Simulation summary

Q: What does ωB97X-D3(BJ) give for the bimolecular gas-phase insertion step SiCl2 + SiF4 → SiCl2FSiF3?
A: The Hirshfeld charge on the less positive Si at the reaction site in the product is 0.35 e and the Hirshfeld charge on the more positive Si at the reaction site in the product is 0.50 e.

Task: estimate the ωB97X-D3(BJ) result for the gas-phase reaction Si(CH3)3(N(CH3)2) + cyclo[OSiH2OSiH2] → Si(CH3)3(OSiH2OSiH2N(CH3)2) (second reactant: a molecular model of a siloxane ring of two Si; surface modeled: silica).
Answer: Hirshfeld charge on the less positive Si at the reaction site in the product 0.43 e and Hirshfeld charge on the more positive Si at the reaction site in the product 0.45 e

Q: What does ωB97X-D3(BJ) give for the bimolecular gas-phase insertion step SiH2 + SiF4 → SiH2FSiF3?
A: The Hirshfeld charge on the less positive Si at the reaction site in the product is 0.37 e and the Hirshfeld charge on the more positive Si at the reaction site in the product is 0.50 e.

Q: What does ωB97X-D3(BJ) give for the gas-phase insertion Si(CH3)3(N(CH3)2) + SiF2 → CH3N(CH3)Si(CH3)2SiF2CH3?
A: The Hirshfeld charge on the less positive Si at the reaction site in the product is 0.32 e and the Hirshfeld charge on the more positive Si at the reaction site in the product is 0.40 e.

Q: What does ωB97X-D3(BJ) give for the bimolecular gas-phase insertion step SiH2 + SiH3CH3 → CH3SiH2SiH3?
A: The Hirshfeld charge on the less positive Si at the reaction site in the product is 0.19 e and the Hirshfeld charge on the more positive Si at the reaction site in the product is 0.23 e.